Crystal	Case	Functional	Remark	Result
Si(110)/SiO2 system	Si dangling bond (backed by three Si, a centre of the Pb family) near the interface, 1.0 Å into the Si from interface 1	DFT-r2SCAN	one site in one model; the same calculation in HSE06 failed its lab check	effective U for charge state 0 0.79 eV
one Sb atom on substrate-free monolayer 1H-TaS2 with one vacant Ta site	-	RPBE on rev-vdW-DF2 geometries	the same calculation in r2SCAN+rVV10 missed its lab check	E_bind at the most favourable binding site, free-atom reference, positive when bound 3.66 eV; transition-state energy relative to the isolated atom, for passage through the sheet -2.46 eV; lowest-energy-site energy with respect to an adatom on the pristine monolayer -2.09 eV; ETS for penetration vs. adatom on the pristine sheet -0.90 eV
amorphous TiO2 with 4.1×10¹⁴ OH/cm²	tetrakis(dimethylamido)titanium adsorbed on a full inhibitor layer of acetic acid (bound by AcOH + OH* → C2H3O2* + H2O; 4.1 per nm²), less one molecule per cell,, 1.46 nm² cell	r²SCAN+rVV10	one patch of a glass that a learned potential made	nearest-neighbor distance from the molecule's H to surface O 2.42 angstrom; height of the precursor's Ti relative to the undisturbed layer's topmost non-H atom 1.9 angstrom; q_Bader of the adsorbed molecule 0.02 e
gaseous iPr-dad	10 Pa in 100 Pa of N2, iPr-dad: 1,4-diisopropyl-1,4-diazabutadiene	unimolecular rate theory on r²SCAN-D4//PBE0-D3(BJ)	the same calculation in ωB97M-V missed its lab check on main-group rates; faster routes may be missing	upper-limit log10 k_tot (k_tot in s⁻¹), single-step unimolecular dissociation, all channels, 100 °C -14.9; upper-limit log10 k_tot (k_tot in s⁻¹), single-step unimolecular dissociation, all channels, 200 °C -7.6; upper-limit log10 k_tot (k_tot in s⁻¹), single-step unimolecular dissociation, all channels, 300 °C -2.8; upper-limit log10 k_tot (k_tot in s⁻¹), single-step unimolecular dissociation, all channels, 400 °C 0.6; temperature at which the upper bound on the total single-step unimolecular decomposition rate constant reaches 0.01 s⁻¹ 320 °C
a-InGaZnO4	O atom (bonded to 1 In, 1 Ga and 1 Zn; to 1 In, 1 Ga and 2 Zn without the defect; 2.57 Å from the defect) at an O vacancy (charge +2; the missing O was bonded to 1 In, 1 Ga and 1 Zn; nearest metals In at 2.1 Å, Zn at 2.2 Å, Ga at 2.4 Å, Zn at 2.9 Å and Zn at 3.0 Å)	DFT-r2SCAN	not checked against measurements; a learned potential made the glass; without the cell's charged background, about 0.2 eV higher per unit of positive charge; with the core hole its sign may differ	O 1s XPS binding energy shift (initial-state approximation) referenced to the mean of all O sites in the defect-free film -0.04 eV; O 1s BE shift (initial state only, same atom, defective minus pristine) 0.12 eV
amorphous HfO2 with 6.7×10¹⁴ OH/cm²	reaction [C5H7O2]* + Ru(tmm)(CO)3 → [C5H7O2]Ru(tmm)(CO)2* + CO (Ru(tmm)(CO)3 = tricarbonyl(trimethylenemethane)ruthenium) at a full inhibitor layer of acetylacetone (enol) (bound by Hacac + OH* → C5H7O2* + H2O; 3.3 per nm²), 1.19 nm² cell, gas at 10 Pa	transition-state theory on r²SCAN+rVV10	not checked against measurements; one patch of a glass that a learned potential made; with estimated vibrations	log10 of the net rate per site in s⁻¹ at 150 °C, for this reaction in the absence of competing ones -22.8; log10 of the net rate per site in s⁻¹ at 250 °C, for this reaction in the absence of competing ones -18.6; log10 of the net rate per site in s⁻¹ at 350 °C, for this reaction in the absence of competing ones -15.6
Cl substituting for Ir at the Σ3 (111)[1-10] symmetric tilt grain boundary in CsCl-type IrAl	one solute atom per 0.62 nm²	DFT-r2SCAN	not checked against measurements; the fracture surfaces are metastable	effect of solute on work of separation, per solute atom, Rice-Wang (positive = cohesion-enhancing, negative = embrittling), ground-state solute site on either fracture surface -4.38 eV; change in the Griffith work of interfacial separation due to the solute (most stable site on either fracture surface) -1.13 J/m²; E_seg^FS (substitutional in bulk IrAl → lowest-energy site on either fracture surface, negative = bound) -7.34 eV
D023 Al3Zr(114) / 4 atomic planes of hcp Ru(0001) / D023 Al3Zr(114) junction	listed from the bottom up, matched at 2:18:2 surface cells, strained by up to 3%, close-packed rows parallel, the two leads aligned	DFT-r2SCAN	an idealized interface; a lower structure may exist	interlayer spacing (between the Ru and the upper Al3Zr) 2.17 Å; shortest Ru–Al distance across the interface between Ru and the upper Al3Zr 2.52 angstrom; shortest Ru–Zr distance across the interface between Ru and the upper Al3Zr 2.69 angstrom